DFT results

crystal & space group & system & method & remark & result \\
\hline
gas-phase dissociative ionization e⁻ + MoCpMe → MoMe⁺ + Cp + 2 e⁻ & - & - & CCSD(T)//ωB97X-D3(BJ) & not checked against measurements; some of this molecule's thresholds have a large triples correction & thermochemical threshold energy at 0 K 10.84 eV \\
TaSi$_2$ & P6$_2$22 & Zn interstitial defect ($\mathrm{Zn_{i}}$) & PBEsol on r2SCAN geometries & not checked against measurements & solution energy (against bulk Zn) 3.94 eV \\
wurtzite GaN & P6$_3$mc & Cr on the Ga site ($\mathrm{Cr_{Ga}}$), global-minimum configuration found for each charge state & HSEsol & not checked against measurements & transition level above valence band (+1/0) 2.10 eV; pressure coefficient of the transition level's height above the valence band (+1/0) 11 meV/GPa; pressure coefficient of the transition level's depth below the conduction band (+1/0) 25 meV/GPa \\
diamond cubic Si & - & substitutional Cl impurity ($\mathrm{Cl_{Si}}$), charge +2, spin 1/2, about C2v symmetry, nucleus: Si with 4 Si at 2.35 to 2.36 Å, 5.68 Å from the atom with the most spin, mean of 4 alike & HSE06 & - & net spin on the atom (in its Voronoi cell) 0.009 electrons; net s spin on the atom (in its PAW sphere) 0.002 electrons; net p spin on the atom (in its PAW sphere) 0.003 electrons \\
anatase TiO2 with 1 S for O in 8 formula units & - & stress-free, space group P1, the ideal anatase cell's axes a ≤ b & PBEsol on r2SCAN+rVV10 geometries & not checked against measurements; functionals give different space groups & mean Born effective charge of Ti along a 6.10 e; mean Born effective charge of Ti along b 6.20 e; mean Born effective charge of Ti along c 5.68 e; mean Born effective charge of O along a -3.22 e; mean Born effective charge of O along b -3.08 e; mean Born effective charge of O along c -2.92 e \\
gaseous OsO2Cl⁺ & - & singlet, cation of: chlorodioxoosmium & ωB97X-D3(BJ) & - & zero-point energy 0.208 eV \\
Lu$_3$Ru$_2$Ge$_3$ & Cmcm & r2SCAN-relaxed structure, a < b < c & r2SCAN + Boltzmann transport with a constant relaxation time & this method missed its lab check on Hall coefficients for a constant mean free path; so anisotropic that a polycrystal's value can lie far from the mean & ordinary weak-field Hall coefficient at 295 K (negative if electron-like) (field along a) 10.6 ×10⁻¹⁰ m³/C; ordinary weak-field Hall coefficient at 295 K (negative if electron-like) (field along b) 11.2 ×10⁻¹⁰ m³/C; ordinary weak-field Hall coefficient at 295 K (negative if electron-like) (field along c) 8.70 ×10⁻¹⁰ m³/C; ordinary weak-field Hall coefficient at 295 K (negative if electron-like) (averaged over directions) 10.2 ×10⁻¹⁰ m³/C \\
vapor-phase ligand metathesis of MoOF$_4$ with SiH$_2$Cl$_2$ giving MoOClF$_3$ and SiH$_2$ClF & - & - & r2SCAN-D4//ωB97X-D3(BJ) & not checked against measurements & activation enthalpy at 298 K (from separated reactants, singlet path) 49.9 kJ/mol \\
amorphous InGaZnO_x (In/Ga/Zn molar ratio 5/1/3) & - & Zn atom (bonded to 4 O at 1.91 to 2.10 Å), quenched sample no. 2, free of defects & HSE06 on r2SCAN geometries & such values missed their lab check; a learned potential made the glass; the sign means little, as η is near 1 & quadrupole coupling C_Q of ⁶⁷Zn -20.5 MHz \\
reaction Mo((CH3)3CN)* + O* → Mo(CH3C(CH2)(CH3)N)* + OH* on Mo(110) & - & - & harmonic transition-state theory on RPBE//rev-vdW-DF2 & a bond is so stretched that an adsorbate may be little more than its pieces; a ligand is bound by another atom than usual; the barrier may be far too high, as the path may not begin at the reactant's lowest pose & log10 of the forward rate constant in s⁻¹ (200 °C, per site at unit coverages) -8.3; log10 of the forward rate constant in s⁻¹ (300 °C, per site at unit coverages) -4.7; log10 of the forward rate constant in s⁻¹ (400 °C, per site at unit coverages) -2.1 \\
h-BN & P6$_3$/mmc & Pd interstitial defect ($\mathrm{Pd_{i}}$) & r2SCAN+rVV10 with HSE06 band edges & a lower state may be missing; such peaks were too low in GaN & emission peak if radiative (electron capture at charge +1) 3.47 eV \\
a single Co adatom on Cu(100) with Si in a quarter of its top layer & - & - & PBEsol & not checked against measurements; the adatom is metastable, as it's lower once it enters or rearranges the surface; the added element's arrangement is assumed & hopping diffusion barrier in the easiest direction 1.348 eV; barrier for exchange with a surface atom 0.120 eV \\